DFT results

Task: estimate the r²SCAN result for a Ga atom (bonded to 5 O; 3.82 Å from the defect) at interstitial H (charge -1; as H on metal; nearest metals Zn at 1.7 Å, In at 2.1 Å, Zn at 2.9 Å, Ga at 3.0 Å and In at 3.2 Å) in non-crystalline InGaZnO$_4$ (remark: not checked against measurements; a learned potential made the glass; usually not the lowest form at this charge; includes a lasting rearrangement of the glass; without the cell's charged background, about 0.2 eV higher per unit of positive charge; with the core hole its sign may differ).
Answer: initial-state Ga 1s binding-energy shift (relative to its element's mean in the defect-free film) 0.39 eV and initial-state Ga 1s binding-energy shift (relative to the same atom without the defect) -0.02 eV

Task: estimate the r²SCAN result for a Ga atom (bonded to 5 O; 3.95 Å from the defect) at interstitial H (charge -1; as a hydroxyl; nearest metals Ga at 2.4 Å, Ga at 2.7 Å, Ga at 2.8 Å, Ga at 2.9 Å and Ga at 3.1 Å) in non-crystalline Ga$_2$O$_3$ (remark: not checked against measurements; a learned potential made the glass; metals trap two of the electrons, and in HSE06 such forms are almost never as stable as charge +1; without the cell's charged background, about 0.2 eV higher per unit of positive charge; with the core hole its sign may differ).
Answer: initial-state Ga 1s binding-energy shift (relative to its element's mean in the defect-free film) -0.18 eV and initial-state Ga 1s binding-energy shift (relative to the same atom without the defect) 0.06 eV

Task: estimate the r²SCAN result for a Ga atom (bonded to 4 O; 3.26 Å from the defect) at an O vacancy (charge +2; the missing O was bonded to 1 Ga and 2 Zn; nearest metals Ga at 2.3 Å, Zn at 2.9 Å, Ga at 2.9 Å, Zn at 2.9 Å and Ga at 3.3 Å) in a-GaZnO (Ga:Zn = 5:1) (remark: not checked against measurements; a learned potential made the glass; without the cell's charged background, about 0.2 eV higher per unit of positive charge; with the core hole its sign may differ).
Answer: initial-state Ga 1s binding-energy shift (relative to its element's mean in the defect-free film) 0.04 eV and initial-state Ga 1s binding-energy shift (relative to the same atom without the defect) 0.06 eV